DFT results

ScCuSn [P63mc] | r2SCAN | density of electronic states at εF 0.15 per eV per atom
YbGa₂Ge₃ [Cmc2₁] | r2SCAN | density of electronic states at εF 0.18 per eV per atom
Ti3Bi [P21/m] | r2SCAN | density of electronic states at εF 1.02 per eV per atom
Y₄Mg₃Zn [P4/mmm] | r2SCAN | density of electronic states at εF 0.83 per eV per atom
Sc6CS2 [P21/c] | r2SCAN | density of electronic states at εF 0.78 per eV per atom
Rh5IrZn4 [P4/mmm] | r2SCAN | density of electronic states at εF 0.54 per eV per atom
Mg₃Rh₄Si [R3̄m] | r2SCAN | density of electronic states at εF 0.29 per eV per atom
Y₅P₄Se [Immm] | r2SCAN | density of electronic states at εF 0.18 per eV per atom